Calculated properties

According to HSE12, trigonal In2PSb in P3m1 has a density of states within about 0.4 eV of the Fermi energy of 0.032 states/eV per atom.
According to WC, tetragonal Al3NiPtRh in P4mm has a density of states within about 0.4 eV of the Fermi energy of 0.399 states/eV per atom.